Calculated properties

When an O atom (bonded to 3 Ga; to 1 In and 3 Ga without the defect; 3.38 Å from the defect) at an O vacancy (charge +2; the missing O was bonded to 1 In and 2 Ga; nearest metals Ga at 2.1 Å, In at 2.2 Å, Ga at 2.4 Å, Zn at 3.0 Å and Ga at 3.0 Å) in InGaZnO4 quenched into the amorphous state at 270 K ps⁻¹ is calculated with r2SCAN (remark: such values missed their lab check; a learned potential made the glass; includes a lasting rearrangement of the glass), the quadrupole coupling C_Q of ¹⁷O is 4.18 MHz and the field-gradient asymmetry η is 0.80.